- oxygen interstitial defect in amorphous In-Ga-Zn oxide of metal composition In:Ga:Zn = 1:1:2, site hosting a peroxide anion at net defect charge 0, cation–O distances 1.89 and 1.97 Å (both Ga) for one atom, 2.10 Å (Zn) and 2.14 Å (In) for the other: HISS (remark: a learned potential made the glass; not checked against measurements, and a related check on crystals missed; a single hole may be bound too weakly; one site in one model; includes a lasting rearrangement of the glass; a lower form of another sort isn't counted) effective correlation energy U_eff -0.86 eV
- missing C atom near the SiO2/4H-SiC(1-100) interface, 2.0 Å inside the 4H-SiC as measured from interface 1, site with 4 bonds to Si: TASK (remark: one site in one model; the same calculation in HSE06 missed its lab check) U_eff (q = -1) -0.16 eV
- O_i near the Al2O3/Al0.25Ga0.75N(0001) interface, 0.5 Å into the Al0.25Ga0.75N from interface 1, the Ga face, (0001), of Al0.25Ga0.75N against Al2O3, bonded to 1 Al + 3 Ga at charge +2, bonded to 1 Al + 2 Ga at charge -2: r2SCAN (remark: one site in one model; includes a wider rearrangement of the stack; the defect moves or rebonds away from this site; the same calculation in HSE06 missed its lab check) U_eff (q = +1) 0.29 eV
- substitutional N_O near the interface of SiO2 on a Si3N4 substrate, d = 0.3 Å from interface 2 into a-SiO2, local coordination 2 × Si: TASK (remark: one site in one model; the same calculation in HSE06 missed its lab check) U_eff (q = 0) 2.23 eV
- oxygen vacancy near the interface of germanium (111) with GeO2, d = 3.6 Å from interface 1 into a-GeO2, local coordination 2 × Ge: TASK (remark: one site in one model; the same calculation in HSE06 missed its lab check) U_eff (q = -1) -0.57 eV
- interstitial O near the interface of Al2O3 on Ga-terminated GaAs(001), 2.4 Å into the GaAs from interface 2, the lower cation-terminated (001) face of GaAs against Al2O3, bonded to 1 As + 1 Ga at charge 0, bonded to 4 Ga at charge -2: HSE06 (remark: one site in one model; its depth differs with its charge; this method missed its lab check) U_eff (q = -1) -2.69 eV
- a Ga vacancy near the interface of Al2SiO5 on GaN(0001), 6.1 Å into the GaN from interface 1, the Ga face, (0001), of GaN against Al2SiO5, at a site bonded to 4 N: r2SCAN (remark: one site in one model; the defect moves or rebonds away from this site; not converged with the cell's size; a broken-symmetry spin state; the same calculation in HSE06 missed its lab check) U_eff (q = +2) 0.19 eV
- O interstitial in amorphous InGaZnO4, at a site where it rests at charge 0 as a peroxide ion, with O bonded to Ga at 2.05 Å, and O bonded to In at 2.15 Å, In at 2.21 Å, In at 2.65 Å: r2SCAN (remark: a learned potential made the glass; not checked against measurements, and a related check on crystals missed; a single hole may be bound too weakly; one site in one model; includes a lasting rearrangement of the glass) effective correlation energy U_eff -0.13 eV
- N on O's site near the interface of amorphous Al2O3 on amorphous InGa3Zn2O8, 6.3 Å into the amorphous InGa3Zn2O8 from interface 1, at a site bonded to 1 Ga + 2 In + 1 Zn: HSE06 (remark: one site in one model; includes a wider rearrangement of the stack; not converged with the cell's size; an unsure charge correction; its depth differs with its charge; this method missed its lab check) U_eff (q = +2) -0.93 eV
- a Si dangling bond (backed by two O and one Ge) near the interface of SiO2 on Ge(001), 1.1 Å into the amorphous SiO2 from interface 2: r2SCAN (remark: one site in one model; a nearby site is lower; a lower state of another sort isn't counted; the same calculation in HSE06 missed its lab check) U_eff (q = 0) -0.35 eV
- Zr on Al's site near the interface of amorphous ZrO2 on amorphous Al2O3, 0.8 Å into the amorphous Al2O3 from interface 1, at a site bonded to 5 O: r2SCAN (remark: one site in one model; includes a wider rearrangement of the stack; not converged with the cell's size; the same calculation in HSE06 missed its lab check) U_eff (q = 0) 0.06 eV
- P vacancy near the HfO2/InP(001) (In-terminated) interface, 2.0 Å into the InP from interface 2, the lower cation-terminated (001) face of InP against HfO2, at a site bonded to 4 In: HSE06 (remark: one site in one model; includes a wider rearrangement of the stack; this method missed its lab check) U_eff (q = +1) 0.90 eV, U_eff (q = 0) 0.03 eV, U_eff (q = -1) 0.63 eV
- an O vacancy near the interface of SiO2 on Si0.75Ge0.25(110) strained to Si, 5.1 Å into the amorphous SiO2 from interface 1, at a site bonded to 2 Si: TASK (remark: one site in one model; the carrier is trapped on other atoms nearby; its rebonding leaves an atom further out short of a bond; the defect moves or rebonds away from this site; not converged with the cell's size; the same calculation in HSE06 missed its lab check) U_eff (q = +1) -1.29 eV
- Al vacancy near the interface of pseudomorphic Al0.5Ga0.5N on GaN(0001), interface 2: N-polar GaN(000-1) in contact with Al0.5Ga0.5N, site 3.5 Å into Al0.5Ga0.5N with 4 N neighbours: HISS (remark: one site in one model; a broken-symmetry spin state; the same calculation in HSE06 missed its lab check) U_eff (q = 0) 0.24 eV
- H_i near the Al2O3/In0.5Ga0.5As(110) interface, 0.1 Å into the amorphous Al2O3 from interface 2, the lower (110) face of In0.5Ga0.5As against Al2O3, bonded to 1 As at charge +1, bonded to 1 As at charge -1: r2SCAN (remark: one site in one model; not converged with the cell's size; the same calculation in HSE06 missed its lab check) U_eff (q = 0) -1.74 eV
- O_i near the Al2O3/GaN(0001) interface, 2.9 Å into amorphous Al2O3 from interface 2 (N face, (000-1), of GaN against Al2O3), bonded to 2 Al + 1 O at charge 0 and to 4 Al at charge -2: TASK (remark: one site in one model; its depth differs with its charge; the same calculation in HSE06 missed its lab check) U_eff (q = -1) 0.18 eV
- H interstitial close to the Ge(001)/HfO2 interface, 1.2 Å into the Ge from interface 2, the lower (001) face of Ge against HfO2, bonded to 1 O at charge +1, bonded to 1 O at charge -1: TASK (remark: one site in one model; includes a wider rearrangement of the stack; the H stays a proton, with its electrons on the stack's own atoms; its depth differs with its charge; the same calculation in HSE06 missed its lab check) U_eff (q = 0) 0.10 eV
- H_i near the a-La2O3/a-SiO2 interface, interface 1, depth 4.0 Å into a-La2O3, CN(La) = 1 and CN(O) = 1 for charge +1, CN(La) = 3 for charge -1: HSE06 (remark: one site in one model; includes a wider rearrangement of the stack; the H stays a proton, with its electrons on the stack's own atoms; a charge may be bound only by the small cell; this method missed its lab check) U_eff (q = 0) -1.52 eV
- oxygen interstitial defect in amorphous In-Ga-Zn oxide of metal composition In:Ga:Zn = 2:1:1, site hosting a peroxo group at defect charge 0, one O having Ga and In neighbors at 2.01 and 2.18 Å respectively, its partner three In at 2.20, 2.21 and 2.60 Å: HISS (remark: a learned potential made the glass; not checked against measurements, and a related check on crystals missed; a single hole may be bound too weakly; one site in one model; includes a lasting rearrangement of the glass) effective correlation energy U_eff -0.77 eV
- H interstitial near the a-SiO2/β-Ga2O3(010) interface, site in a-SiO2 at 1.6 Å from interface no. 2, bound to 1 O in the +1 state and to 1 Ga in the -1 state: HISS (remark: one site in one model; the H stays a proton, with its electrons on the stack's own atoms; its depth differs with its charge; the same calculation in HSE06 missed its lab check) U_eff (q = 0) -1.61 eV
- an O vacancy near the interface of amorphous HfO2 on monolayer MoS2, 3.0 Å into the amorphous HfO2 from interface 2, at a site bonded to 4 Hf: HISS (remark: one site in one model; a nearby site is lower; a lower state of another sort isn't counted; a lower structure may be missing; the same calculation in HSE06 missed its lab check) U_eff (q = +1) 0.18 eV
- interstitial O near the orthorhombic Hf0.5Zr0.5O2(100)/amorphous SiO2 interface, 1.6 Å into the orthorhombic Hf0.5Zr0.5O2 from interface 2, bonded to 2 Hf + 1 O + 1 Zr at charge +2, bonded to 1 Hf + 2 Zr at charge -2: HISS (remark: one site in one model; includes a wider rearrangement of the stack; the defect moves or rebonds away from this site; the same calculation in HSE06 missed its lab check) U_eff (q = 0) 1.84 eV, U_eff (q = -1) -1.30 eV
- Hf-for-Si substitution near the HfO2/Si(001) interface, 2.7 Å into the Si from interface 2, the lower (001) face of Si against HfO2, at a site bonded to 4 Si: r2SCAN (remark: one site in one model; not converged with the cell's size) U_eff (q = 0) 1.25 eV
- interstitial O near the orthorhombic Hf0.5Zr0.5O2(100)/amorphous Al2O3 interface, on the a-Al2O3 side, 2.4 Å from interface 1, bonds to Al: 4 at charge 0, 3 at charge -2: HISS (remark: one site in one model; not converged with the cell's size; the same calculation in HSE06 missed its lab check) U_eff (q = -1) -0.83 eV
- Mg_Hf near the a-HfO2/a-InGaZn4O7 interface, d = 0.7 Å from interface 1 into a-HfO2, local coordination 5 × O: r2SCAN (remark: one site in one model; involves a charge at which the stack's own anions bond to each other; not converged with the cell's size; the same calculation in HSE06 missed its lab check) U_eff (q = +1) -0.16 eV, U_eff (q = -1) -0.02 eV
- interstitial O near the interface of amorphous Al2O3 on bixbyite In2O3(001), 2.7 Å into the amorphous Al2O3 from interface 2, bonded to 1 Al + 1 In + 1 O at charge +2, bonded to 2 Al + 2 In at charge -2: r2SCAN (remark: one site in one model; the defect moves or rebonds away from this site; not converged with the cell's size; its depth differs with its charge; the same calculation in HSE06 missed its lab check) U_eff (q = 0) 1.15 eV
- P on Si's site near the interface of SiO2 on Si(001) (model 3), d = 1.5 Å from interface 2 into a-SiO2, local coordination 4 × O: HISS (remark: one site in one model; includes a wider rearrangement of the stack; not converged with the cell's size; the same calculation in HSE06 missed its lab check) U_eff (q = 0) -0.03 eV
- In_Si near the a-SiO2/a-InGaZnO4 interface, d = 5.8 Å from interface 2 into a-SiO2, local coordination 4 × O: HISS (remark: one site in one model; involves a charge at which the stack's own anions bond to each other; not converged with the cell's size; the same calculation in HSE06 missed its lab check) U_eff (q = +1) 0.70 eV, U_eff (q = 0) -1.34 eV